Ta13Mo3 [Amm2] was studied in r2SCAN meta-GGA, where its density of states within about 0.4 eV of the Fermi level equals 1.081 states/eV per atom.
Within DFT (PBEsol), Co2FeMn2Ni7 [P4mm] is found to have a density of states within about 0.4 eV of the Fermi level of 1.139 states/eV per atom, a spin polarisation near the Fermi level of 5.19 % and a largest spin moment on one atom of 3.056 μB.
MoNb3TaW3 [R3m] was studied in WC, where its density of states within about 0.4 eV of the Fermi level equals 0.718 states/eV per atom.
Within HSE06 hybrid DFT, C3P2Ti5 [R-3m] is found to have a density of states within about 0.4 eV of the Fermi level of 0.319 states/eV per atom.